Calculated properties

Formula, Space group, Theory, Result
ordered TlI0.25Cl0.75, Cmmm, r2SCAN+rVV10, V/N 34.6 A^3/atom
SrLaInO4, Pca21, r2SCAN shifted to the HSE06 gap, direct absorption edge (α = 1 μm⁻¹) 4.83 eV; theoretical absorption onset relative to the band gap 0.52 eV; direct absorption edge (α = 10 μm⁻¹) 5.41 eV; direct optical absorption coefficient α at λ = 589 nm 0.00 per μm; ideal solar cell efficiency for a 0.5 μm thick absorber with direct absorption only 0.0 %